Simulation summary

orthorhombic Al3In2PSb4 (Imm2, no. 44), neutral P-on-Sb antisite defect (site 1 of 4), 50-atom cell by PBEsol -> calculated maximum bandgap in the neighbourhood of the Fermi energy 0.308 eV, calculated E_gap (HOMO-LUMO) 0.308 eV
rhombohedral CdPb3Te4(11-20) (R-3m, no. 166), 6.7 Å film by r2SCAN -> ionization potential 4.84 eV
trigonal Ta2SnPtSe8 (P3m1, no. 156), neutral Ta vacancy defect (site 2 of 2), 36-atom cell by HSE06+D3(BJ) -> DOS near EF (about ±0.4 eV) 0.228 states/eV per atom
Pd4CuSn (C2/m), (010) surface, 4.3 Å film by SOGGA (remark: doubtful) -> DOS near EF (about ±0.2 eV) 0.673 states/eV per atom